compound & symmetry & theory & net magnetic moment [μB per atom] \\
\hline
AcTeBr & Pmmn & r2SCAN+D4 & 0.00 \\